Computed values

At the evGW@r2SCAN level, CsGaO2 (C2/m) shows a calculated energy gap of 4.19 eV.

According to HSE, Ag2GaAlO4 (I-4) has a calculated energy gap of 2.00 eV.

According to rVV10, a 2D sheet of TiTe (titanium monotelluride) (P4/nmm) (4L) has a WF of 3.91 eV.

At the HISS level, GeIrLa(11-20) surface (P63/mmc) (film 4.3 angstroms in thickness) (remark: doubtful: it includes the strain energy of another functional's geometry) shows a γ_surf of 1.21 J/m².